Simulation summary

Ge$_{2}$PtS$_{2}$Te$_{2}$, neutral Pt vacancy in a sheet, 35 atoms per supercell, pure elements as reference by DFT-HSE06 -> ΔE$_{f}$ 3.0 eV
La$_{3}$Cu$_{4}$Zn$_{7}$ in C2/m, neutral La vacancy (site 1 of 2), 28 atoms per supercell, pure elements as reference by SG4 (remark: doubtful: it includes the strain energy of another functional's geometry) -> ΔE$_{f}$ 3.2 eV